Simulation summary

[DFT (PBEsol)] tetragonal Pd2Si (P4/nmm): orientation-averaged ρλ product = 29.68 10⁻¹⁶ Ω m², ρλ figure of merit for basal-plane transport = 27.09 10⁻¹⁶ Ω m², c-axis resistivity–mean free path product = 36.71 10⁻¹⁶ Ω m², relative total energy (P-62m phase taken as zero) = 74.59 meV atom⁻¹, isotropic Poisson ratio (VRH) = 0.358, speed of sound (longitudinal, polycrystalline) = 5.379 km s⁻¹
[DFT (r2SCAN)] Pb3SnS4 (C2/m), +1.5% biaxial strain in the (001) plane (remark: without LO-TO splitting): ω_max(Γ) = 230 cm^-1
[M06] InPO4 (Cmmm): theoretical bandgap energy = 3.60 eV [measured: InPO4 (orthorhombic, Cmcm): band gap 4.5 eV]
[TM] orthorhombic AlCdInSc (Pmmm): E_f = -0.34 eV per atom
[DFT (r2SCAN)] cubic InV6Sb (Pm-3): mass density = 7.531 g/cm³, mean NN distance = 2.499 Å, a-axis length = 4.926 Å, In-site bond length averaged over the 12 nearest neighbours = 2.765 Å
[DD-r²SCANH] H3F2 (P1), at 3 GPa: theoretical minimum direct band gap = 14.95 eV
[MS-PBEl] Nb2RuAg (P4/mmm): volume per atom = 16.2 Å3/atom
[HLE16] AlIn3O6 (R3) (remark: doubtful): hole effective mass (harmonic mean over directions) = 2.155 m_e